First-principles data

Crystal & Symmetry & Case & Theory & Remark & Result \\
\hline
orthorhombic Sc4InTe6 & Cmcm & - & r²SCAN+rVV10 & - & elongation of the equilibrium shape 1.04; flatness of the equilibrium shape 1.009; share of the equilibrium shape on its main form of face 37 %; mean surface energy of the equilibrium shape 0.53 J/m²; formation energy of a 5 nm particle -1.097 eV per atom; sphericity of the equilibrium shape 0.91 \\
trigonal MgBe2As2 & P-3m1 & - & r²SCAN & - & volume 15.9 Å³ per atom \\
hexagonal Nb2CP & P6_3/mmc & non-spin-polarized & r²SCAN & - & energy of formation -0.89 eV per atom \\
tetragonal TaSe4 & P4/mcc & - & r²SCAN+rVV10 & - & net moment 0.00 μB per atom \\
Mg3WN4 & Pmn21 & - & HSE & - & computed band gap 4.88 eV \\
monoclinic SrCa5O6 & C2/m & - & HSE & - & computed least direct gap 5.48 eV; computed band gap with spin-orbit coupling 5.18 eV; density 3.70 g/cm³; energy above competing phases 18 meV/atom \\
trigonal Zr6N & P-31m & - & the RPA on formation and cohesion (on r²SCAN's orbitals) & from hcp Zr & formation energy by the RPA -0.54 eV per atom \\
triclinic NaHf5Te10 & P-1 & - & r²SCAN+rVV10 & - & energy of formation -0.99 eV per atom \\